DFT results

formula, symmetry, method, inverse range of the screening [Å⁻¹]
La3Bi5O8I4Cl4, "Pmm2, orthorhombic", a fit to the RPA's screening (on r2SCAN's bands), 1.28
LaAl2N3, "Cmc21, orthorhombic", a fit to the RPA's screening (on r2SCAN's bands), 1.37